Calculated properties

We ran PBEsol, at 300 K with vibrations on Zr$_2$SnB$_2$ [R$\bar{3}$m] and found that its vibrationally corrected PBEsol equilibrium volume at 300 K is 15.01 Å³ per atom.
When Na$_2$AgSbS$_3$ [P2$_1$/m] is calculated with DD-r2SCANH with spin-orbit coupling, the difference between the lowest direct and fundamental band gaps (E$_{dir}$ − E$_g$) in DD-r2SCANH is 0.14 eV.
We ran r2SCAN+D3 on BaN$_2$ [C2/c] and found that its calculated density is 5.03 g cm⁻³, its energy above the lowest-energy combination of other phases is -231 meV/atom and its electronic DOS g(E$_F$) is 0.47 per eV per atom.
We ran r2SCAN+rVV10 on HgB$_2$S$_4$ [P$\bar{1}$] and found that its minimum optical vibrational frequency is 51 cm-1 and its total bandwidth of hyperbolic dispersion is 114 cm-1.
We ran r2SCAN's bands fitted to HSE06's (with spin-orbit coupling) on LaH$_3$ [P6$_3$cm] (temperature: 300, bands: hse06, carriers: holes, doping: 19) and found that its E$_g$ used (HSE06+SOC) is 1.45 eV.
We ran DFT-r2SCAN on L12 Pt3In [Pm-3m] and found that its r2SCAN plasma frequency is 5.00 eV, its r2SCAN resistivity of a square wire of width 8 nm at 300 K is 34.3 uOhm cm, its Ziman resistivity ρ$_e$-ph at T = 77 K (r²SCAN) is 4.38 uOhm cm, its r2SCAN phonon-limited TCR at 300 K is 0.34 % per K, its Drude transport lifetime τ$_{tr}$ at T = 300 K is 9.3 fs and its maximum-to-minimum directional resistivity ratio from the r²SCAN functional is 1.
When K2AuBi [Cmcm] (gap: HSE06, wavelength: 589, thickness: 500) is calculated with r2SCAN+rVV10 with independent particles and HSE06's gap, at long wavelengths, the static refractive index in the independent-particle approximation is 2.96 and the zero-frequency birefringence at the independent-particle level is 0.817.
We ran r2SCAN+rVV10 on KLiCdSe$_2$ [P3m1] and found that its E$_{form}$ is -1.19 eV atom⁻¹.
When ScZr$_2$Sn [P4/mmm] is calculated with DFT-PBEsol, the logarithmic average phonon frequency ω$_{log}$ is 12.1 meV, the clean-limit London penetration depth is 63 nm, the coherence length ξ of the defect-free superconductor is 36 nm, the spread of SC gap Δ(k) over the FS is 56 % and the λ × mean-squared phonon energy is 191 meV².
When NaOH·H$_2$O [Pc] is calculated with rev-vdW-DF2, the calculated band-gap energy is 3.77 eV.
When HfZrSn [I4/mmm] is calculated with DFT-r2SCAN, the V/N is 22.6 Å³ per atom.
We ran a learned potential, harmonic, on a structure that the potential relaxed and DFT didn't on Gd$_2$OsH$_6$ [Fm$\bar{3}$m] (element: H) and found that its MLIP-predicted lowest ω$_{opt}$(Γ) (< 0 if imaginary) is 127 cm-1, its highest zone-centre mode wavenumber from an ML force field neglecting LO/TO splitting is 1775 cm-1, its lowest cell-doubling zone-boundary phonon frequency (MLIP, imaginary modes shown as negative) is 53 cm-1, its MLIP minimum phonon frequency ω$_{min}$ (negative if imaginary, otherwise 0) is 0 cm-1, its MLIP maximum phonon frequency is 1775 cm-1 and its first moment of the normalised phonon DOS from a machine-learned potential is 734 cm-1.
When Li$_3$BiBr$_6$ [R3] is calculated with DFT-r2SCAN, the calculated density is 4.40 g cm⁻³ and the atomisation energy per atom is 2.86 eV atom⁻¹.
When Cs$_2$NaLaBr$_6$ [I4/m] is calculated with r2SCAN+rVV10, the low-frequency dielectric constant is 7.3.
When Cs$_2$PbSe$_2$ [C2/c] is calculated with DFT-PBE, the E$_{form}$ is -0.91 eV atom⁻¹.
When Ba$_2$HgP$_2$ [Ibam] is calculated with DFT-HSE06, the calculated direct band gap is 1.33 eV.